Formula & Symmetry & System & Method & Remark & Result \\
\hline
Pd₃In₂S₂ & R3̄m, #166 & Va_S× defect, 28-atom cell & DFT (r2SCAN) & - & average outward relaxation of the first-neighbor shell around the defect 0.010 angstrom; largest displacement of a host atom 0.206 angstrom \\
TiNi₆Ge₆(101̄1) surface & P6/mmm, #191 & 7.5 Å film & DFT (r2SCAN) & doubtful: it includes the strain energy of another functional's geometry & surface energy 1.35 J m⁻² \\
Mg₃Cd₃S₂Te₄ & P1, #1 & Sb_Te defect (site 3 of 4), 1 in 12 & PET-OMAD-S (machine-learned potential) & - & ΔE_sub 1.47 eV \\
BaAg₂BiP & P4/nmm, #129 & - & DFT-PBEsol & - & electronic DOS in a window of about ±0.4 eV centered on the Fermi energy 0.249 states/eV per atom \\